First-principles data

Within DFT (r2SCAN), BaSm2Se3 [P-3m1, no. 164] is found to have a net spin moment of 1.98 μ_B/atom.
Ti2Ir2Co2ZnAl [P-4m2] was studied in DFT-PBEsol, where its net spin moment equals 0.13 μ_B/atom.
VHf2SSe5 [Cm, no. 8] was studied in v2-sregTM, where its net spin moment equals 0.13 μ_B/atom.
Within DFT (r2SCAN), Mn5Fe6Si [Immm, no. 71] is found to have a net spin moment of 1.88 μ_B/atom.